DFT results

non-crystalline HfSiO4, one H2O molecule, min.-energy site, 1 cell, d(center–nearest atom) = 2.44 Å in pristine glass, min. contact d(H···O) = 1.57 Å | r2SCAN on r2SCAN+rVV10 geometries (remark: not checked against measurements; a learned potential made the glass; bonds of the glass change; for the intact gas, which may also react with the glass) | solution energy (from the free gas, negative if bound) -1.15 eV
reaction Mo(N(CH3)2)* → Mo(CH3NCH2)* + H* on Mo(110) | rev-vdW-DF2 (remark: this method missed its lab check) | activation barrier from the adsorbed reactant 0.70 eV
clean Si(100)-p(2×2) surface with asymmetric dimers, C atom (bonded to O and Co; one of 2 alike) of intact adsorbed CoCp(CO)2, surface concentration Γ = 0.85 nm⁻² | HSE06 ΔSCF on r2SCAN+rVV10 geometries (remark: its lab check passed, but had no case like this; partly dissociated, with a bond stretched by over 18%; less sure, as electrons probably drifted into a level that the hole pulls down) | core-level C 1s binding energy (from the vacuum level of the adsorbate-free surface, calibrated to one measured line) 292.67 eV
neutral Zr atom interacting with a neutral Ta atom in vacuum, lowest-energy electronic state found | scalar-relativistic r2SCAN | energy of the next electron configuration found above the lowest (1.6 Å apart) 0.14 eV | energy of the next electron configuration found above the lowest (1.8 Å apart) 0.47 eV | energy of the next electron configuration found above the lowest (2 Å apart) 0.29 eV
the aqueous cleavage of the Si-F bond of SiF3-F by HO2⁻ (keeping its O-O bond), 3 further explicit waters, etchant at 1 mol/L, associative path | r2SCAN-D4/SMD//B3LYP-D4 (remark: this method missed its lab check; the change with temperature is unreliable) | log10 of the Eyring rate per bond in s⁻¹ (80 °C, 1 mol/L of etchant) 4.0
hydroxylated monoclinic HfO2(-111) surface (2.3 terminal OH/nm², 2.3 bridging OH/nm²), C atom (in C8H11O2Si; bonded to H and 2 C; one of 5 alike) of the adsorbed product of the step O-H* + SiPh(OMe)3 → O-SiPh(OMe)2* + MeOH, surface concentration Γ = 0.76 nm⁻² | r2SCAN ΔSCF on r2SCAN+rVV10 geometries (remark: not checked against measurements; the product may have lower forms) | core-level C 1s binding-energy shift (relative to C bonded to H and 2 C in gaseous SiPh(OMe)3, 1.39 and 1.40 Å from its heavy neighbours) -0.52 eV | initial-state part of the C 1s shift (relative to C bonded to H and 2 C in gaseous SiPh(OMe)3, 1.39 and 1.40 Å from its heavy neighbours) 0.16 eV | final-state (screening) part of the C 1s shift (relative to C bonded to H and 2 C in gaseous SiPh(OMe)3, 1.39 and 1.40 Å from its heavy neighbours) -0.68 eV
the reaction RuF5* + AlH3* → AlH3F* + RuF4* on Ru(0001) | optB88-vdW//rev-vdW-DF2 (remark: the same calculation in rev-vdW-DF2 missed its lab check) | activation barrier from the separately adsorbed reactants 0.20 eV
neutral V atom interacting with a neutral Cr atom in vacuum, lowest-lying state found, central collision (b = 0), energy in the centre-of-mass frame | scalar-relativistic ωB97M-V (remark: not checked against measurements) | distance of closest approach (at 1 eV) 1.544 Å | distance of closest approach (at 3 eV) 1.401 Å | distance of closest approach (at 10 eV) 1.241 Å | distance of closest approach (at 30 eV) 1.080 Å | distance of closest approach (at 100 eV) 0.873 Å | distance of closest approach (at 300 eV) 0.688 Å
Si(nPr)(OMe)3 adsorbed on bare W(110), adsorbed as the whole molecule, 0.67 per square nanometre | r2SCAN+rVV10 (remark: partly dissociated, with a bond stretched by over 18%; at best metastable, as a reacted form is lower in r2SCAN+rVV10) | shortest bond from adsorbate Si to surface W 2.60 Å | shortest bond from adsorbate O to surface W 2.15 Å | largest change in Si-O bond length on adsorption 0.439 Å | largest change in Si-C bond length on adsorption 0.029 Å | largest change in C-O bond length on adsorption 0.020 Å
SiH3 on Cl-covered, Si-terminated TiSi2(111) (C54 phase, Cl coverage 10.3 nm⁻²), simulation cell of 1.36 nm² in the surface plane | RPBE//rev-vdW-DF2 (remark: the same calculation in rev-vdW-DF2 missed its lab check on clean surfaces; the surface itself rearranges; the layer rearranges into a lower form than its reference; the layer has a lower arrangement that the search missed; may include a further rebuilding of the surface) | formation energy (against SiH4(g) and H2(g)) 1.08 eV | change in adsorption energy from the clean surface (positive if weaker) 1.06 eV
(101) surface of α-cristobalite SiO2 with a single-silanol density of 4.9 nm⁻², C atom (in C9H17N2O3Zr; bonded to 3 H and N; one of 3 alike) of the adsorbed product of the step O-Zr(C5H5)(NMe2)2* + O3 → O-Zr(C5H5)(NMe2)(NMeCH2-OOOH)* (earlier: ZrCp(NMe2)3 binds at O-H and loses NMe2 as HNMe2), surface concentration Γ = 0.61 nm⁻² | HSE06 ΔSCF on r2SCAN+rVV10 geometries (remark: not checked against measurements; the product may have lower forms) | core-level C 1s binding-energy shift (relative to C bonded to 3 H and N in gaseous ZrCp(NMe2)3) 0.27 eV
pristine amorphous InGaZnO4, etch step CF4(g) → CF3 (on 1 O) + F (on 1 Ga and 1 Zn) (CF4 breaking its C-F bond), periodic slab with a lateral area of 1.16 nm² | r2SCAN+rVV10 (remark: one patch of a glass that a learned potential made; charges from the smooth valence density) | total Bader charge of the atoms that came from the gas (at the transition state) -0.20 e | total Bader charge of the atoms that came from the gas (with the products adsorbed) -0.21 e
Cl loss from GeCl2I2⁺ to give GeClI2⁺ in the gas phase | ωB97M-V//ωB97X-D3(BJ) (remark: not checked against measurements) | dissociation energy at 0 K 1.87 eV
zinc-blende AlAs (F-43m), vacancy of As, in its lowest form at each charge | hybrid DFT (HSE06) (remark: not checked against measurements) | transition level above the valence band top at a hydrostatic volume change of -1.5% (+1/-1) 1.236 eV | transition level above the valence band top at a hydrostatic volume change of +1.5% (+1/-1) 1.333 eV | transition level above the valence band top at -2% biaxial strain in the (001) plane in the most favourable orientation (+1/-1) 0.952 eV | transition level above the valence band top at +2% biaxial strain in the (001) plane in the most favourable orientation (+1/-1) 1.144 eV | transition level above the valence band top at +1% strain under uniaxial stress along [110] in the most favourable orientation (+1/-1) 1.251 eV
amorphous Ga2O3 (a-Ga2O3), Ga atom (bonded to 4 O at 1.78 to 1.95 Å), sample 2, generated by quenching, no defect introduced | HSE06 on r2SCAN geometries (remark: such values missed their lab check; a learned potential made the glass) | quadrupole coupling C_Q of ⁷¹Ga 25.1 MHz
a-Si3N4 surface bearing 4.3 NH2 groups and 4.3 NH groups per nm², reaction [C2H3O2]* + Hf(OiPr)4 → OiPr* + [C2H3O2]Hf(OiPr)3 (Hf(OiPr)4 = tetraisopropoxohafnium) at a full inhibitor layer of acetic acid (bound by AcOH + NH2* → C2H3O2* + NH3; 4.3 per nm²), less one molecule per cell,, lateral cell area: 1.16 nm² | rev-vdW-DF2//r2SCAN+rVV10 (remark: not checked against measurements; its edge-sharing tetrahedra may be unusually reactive; one patch of a glass that a learned potential made; the slab has a lower form) | reaction energy (from the separated reactants to the adsorbed products) -1.01 eV | reaction energy (from the separated reactants to the separated products) -0.41 eV
the gas-phase dissociative ionization e⁻ + HfCp(OMe)2 → Hf(OMe)2 + Cp⁺ + 2 e⁻ | r2SCAN-D4//ωB97X-D3(BJ) (remark: not checked against measurements) | thermochemical threshold energy at 0 K 12.71 eV
dissociation of adsorbed SiClF3 into SiClF2* and F* on Si-terminated t-MoSi2(112) (tetragonal) | harmonic transition-state theory on RPBE//rev-vdW-DF2 (remark: only an estimate, as no saddle converged) | log10 of the backward rate constant in s⁻¹ (300 °C, per site at unit coverages) -5.4 | log10 of the reaction probability per collision from the gas (300 °C) -14.2
wz-AlN with a cation-site Y concentration of 8.33%, (0001)-oriented film at 0% biaxial strain, single Al44Y4N48 special quasirandom structure, monodomain | DFT (LDA) (remark: the same calculation in r2SCAN+rVV10 missed its lab check) | piezoelectric constant d33,f of a clamped film (along its normal) 5.94 pm/V
amorphous In-Ga oxide (In:Ga = 3:1), In atom (bonded to 5 O; 3.88 Å from the defect) at an O vacancy (charge +2; the missing O was bonded to 3 In; nearest metals In at 2.2 Å, In at 2.3 Å, In at 2.3 Å, In at 3.6 Å and In at 3.6 Å) | LAK on r2SCAN geometries (remark: such values missed their lab check, which had only other elements; a learned potential made the glass) | quadrupole coupling C_Q of ¹¹⁵In -308 MHz
elementary step SiN(CH3)2* + H* → HN(CH3)2* + Si* on Mo3Si(110) with Si termination | optB88-vdW//rev-vdW-DF2 (remark: the same calculation in rev-vdW-DF2 missed its lab check) | activation barrier from the separately adsorbed reactants 1.15 eV
an isolated pair of neutral Sc and Os atoms, lowest electronic state found, relative to the separate atoms | scalar-relativistic PBE0 (remark: not checked against measurements) | interaction energy (0.3 Å apart) 9004.9 eV | interaction energy (0.35 Å apart) 6023.5 eV | interaction energy (0.4 Å apart) 4129.2 eV | interaction energy (0.45 Å apart) 2893.5 eV | interaction energy (0.5 Å apart) 2079.2 eV | interaction energy (0.6 Å apart) 1144.0 eV
AlN(0001) with 3/4 ML NH2 and 1/4 ML NH3 on the top-layer Al atoms, tetrakis(tert-butoxo)hafnium adsorbed, lateral cell area: 1.00 nm² | optB88-vdW//r2SCAN+rVV10 (remark: not checked against measurements; crowded by its periodic images; the polar slab has an unscreened field) | molecular adsorption energy (negative if bound) -1.48 eV
SiO2 on Si3N4 (model 2), N atom (bonded to 3 Si at 1.72 to 1.93 Å; 1.9 Å from the defect's centre; 1.3 Å into the amorphous Si3N4 from the interface) at a Si dangling bond (backed by three N) (charge -1; 2.3 Å into the amorphous Si3N4 from the interface) in a stack | HSE06 ΔSCF (remark: atoms' shifts narrowly missed their lab check; one small model of the interface) | core-level N 1s binding-energy shift (relative to the mean line inside the amorphous Si3N4 without the defect) -1.15 eV
monoclinic P21/c ZrO2 doped with 9.38% Ge on the cation sites, fully relaxed, single Zr29Ge3O64 SQS | DFT (PBEsol) (remark: not checked against measurements) | mean optical permittivity 5.23
atomic Cl adsorbed on fluorinated rutile TiO2(110), with 5.2 terminal F and 5.2 bridging F per nm², at an adsorbate coverage of 0.87 per square nanometre | r2SCAN+rVV10 (remark: a self-trapped state could be lower; the gap nearly closes, so it's sensitive to the cell and method; the surface is metastable, as it has a lower form; a bond of the surface opens) | deformation energy of the surface 2.50 eV | interaction energy of the deformed adsorbate and surface -2.92 eV | nonlocal dispersion term of the adsorption energy 0.02 eV | zero-point energy change on adsorption 0.03 eV | highest harmonic wavenumber of the adsorbate 489 cm-1
amorphous Al2O3 with 7.2 OH/nm², reaction SiMe2(nOct)(NMe2) → SiMe2(nOct)* + NMe2* (SiMe2(nOct)(NMe2) = (dimethylamino)dimethyl(octyl)silane), 2.22 nm² surface unit cell, gas-phase pressure of 10 Pa | transition-state theory on optB88-vdW//r2SCAN+rVV10 (remark: r2SCAN+rVV10 missed its lab check on sticking probabilities; a lower path may exist; crowded by its periodic images; one patch of a glass that a learned potential made; other bonds change too; the product can fall back, so it assumes a further step that takes 1 s; the slab has a lower form; with estimated vibrations) | log10 of the net rate per site in s⁻¹, ignoring competing reactions (150 °C) -11.2 | log10 of the net rate per site in s⁻¹, ignoring competing reactions (250 °C) -8.5 | log10 of the net rate per site in s⁻¹, ignoring competing reactions (350 °C) -10.1 | log10 of the net rate per site in s⁻¹, ignoring competing reactions (450 °C) -11.2
LuZn2 (Imma), structure optimized with r2SCAN, axes chosen so that c > b > a | HSE06 + Boltzmann transport with a constant relaxation time (remark: the same calculation in r2SCAN missed its lab check on Hall coefficients for a constant mean free path) | ordinary weak-field Hall coefficient at 295 K (negative if electron-like) (field along a) -0.942 ×10⁻¹⁰ m³/C | ordinary weak-field Hall coefficient at 295 K (negative if electron-like) (field along b) 6.40 ×10⁻¹⁰ m³/C | ordinary weak-field Hall coefficient at 295 K (negative if electron-like) (field along c) 1.29 ×10⁻¹⁰ m³/C | ordinary weak-field Hall coefficient at 295 K (negative if electron-like) (averaged over directions) 2.25 ×10⁻¹⁰ m³/C
Pca2₁ Hf0.5Zr0.5O2 with 6.25% Ga on cation sites, compensated by vacancies on 1.56% of O sites, (001) layer under equibiaxial strain of 0%, one Hf15Zr15Ga2O63 special quasi-random cell, domain-wall-free switching with interchange of spacer and polar sublayers | DFT (PBEsol) (remark: not checked against measurements) | energy of the reversed state relative to the start, with the dopants left in place 20.6 meV per formula unit | spontaneous polarization (half the charge switched along c) 46.2 μC/cm²
the gas-phase dissociative electron attachment e⁻ + SnH3 → SnH2⁻ + H | CCSD(T)//ωB97X-D3(BJ) (remark: not checked against measurements) | thermochemical threshold energy at 0 K 0.84 eV
Sn–N bond-breaking step in wet etching of surface-oxidized tin nitride by aqueous H2O2 (Sn(OH)3-NHSn(OH)3 cluster, no O–O scission), microsolvated by 3 extra waters, 1 mol/L etchant, metal binds the entering ligand first | ωB97M-V/SMD//B3LYP-D4 (remark: this method missed its lab check; the change with temperature is unreliable; a lower path may exist; the metal has fewer neighbors than in many solids, so may react far more easily than its film; the metal may hold too few waters; ωB97M-V's barriers on metals are below measured ones; forms with a further bridge, which can be much lower, were left out) | Gibbs energy barrier at 80 °C (largest rise from the reactants or any minimum reached first) 102.1 kJ/mol | log10 of the Eyring rate per bond in s⁻¹ (80 °C, 1 mol/L of etchant) -2.2
clean cubic TaN(100) in a distorted geometry, F atom (bonded to Mo; 3.4 Å above the adsorbate-free surface's top heavy atom) of intact adsorbed MoF6, surface concentration Γ = 0.65 nm⁻² | PBEsol ΔSCF on r2SCAN+rVV10 geometries (remark: its lab check passed, but had no case like this; the thin slab distorts; the surface is metastable, as it has a lower form; the slab is probably too thin, so it may be 0.4 eV off; at best metastable, as a reacted form is lower) | core-level F 1s binding energy (from the Fermi level, calibrated to one measured line) 682.92 eV